{"formula": "P63mc 4H-SiC with 6.25% Pb occupancy of the C sublattice (3.0×10²¹ cm⁻³)", "case": "dopants: neutral and periodic, site: hexagonal, neighbors: 4 Si, lattice: undoped r2SCAN, site symmetry: 3m, SOC: off", "xc": "HSE06 on r2SCAN geometries", "remark": "not checked against measurements; the structure may be peculiar to so small a cell; another form is close in energy, and other methods may prefer it; the doped cell is a semimetal", "ΔEV on doping (host-core aligned) [eV]": -0.354, "spectral weight PKm(k) of the valence band edge state [%]": 70, "percentage contribution of lead to the valence band maximum (VBM) [%]": 0.4}
{"formula": "HfS2 (P-3m1) with 2.08% of the Hf sites occupied by V (3.1×10²⁰ cm⁻³)", "case": "layered crystal in bulk form, neutral dopant superlattice, r2SCAN+rVV10 cell parameters of the undoped host, SOC excluded", "xc": "TASK on r2SCAN+rVV10 geometries", "remark": "not checked against measurements", "ΔEV on doping (host-core aligned) [eV]": 0.010, "spectral weight PKm(k) of the valence band edge state [%]": 98, "percentage contribution of vanadium to the valence band maximum (VBM) [%]": 0.8, "difference in valence band edge energy between spin channels (minority minus majority) [eV]": -0.005, "conduction-band shift ΔEc relative to the undoped crystal, aligned at the host cores [eV]": 0.022, "unfolded spectral weight of the conduction band minimum [%]": 82}
{"formula": "BP (F-43m) with Se on 3.12% of the P sites (1.3×10²¹ cm⁻³)", "case": "periodic array of neutral dopants, at the undoped r2SCAN lattice, no spin-orbit coupling", "xc": "HSE06 on r2SCAN geometries", "remark": "not checked against measurements", "ΔEV on doping (host-core aligned) [eV]": -0.067, "spectral weight PKm(k) of the valence band edge state [%]": 99, "percentage contribution of selenium to the valence band maximum (VBM) [%]": 1.4, "conduction-band shift ΔEc relative to the undoped crystal, aligned at the host cores [eV]": -0.105, "unfolded spectral weight of the conduction band minimum [%]": 98, "proportion of the CBM wavefunction residing on Se [%]": 3.5}
{"formula": "AlAs (space group F-43m) doped with 6.8×10²⁰ cm⁻³ Cd occupying 3.12% of the Al sublattice", "case": "periodically doped with neutral impurities, r2SCAN cell parameters from before doping, excluding SOC", "xc": "TASK on r2SCAN geometries", "remark": "not checked against measurements", "ΔEV on doping (host-core aligned) [eV]": 0.157, "spectral weight PKm(k) of the valence band edge state [%]": 81, "percentage contribution of cadmium to the valence band maximum (VBM) [%]": 5.6, "conduction-band shift ΔEc relative to the undoped crystal, aligned at the host cores [eV]": 0.059, "unfolded spectral weight of the conduction band minimum [%]": 98, "proportion of the CBM wavefunction residing on Cd [%]": 1.4}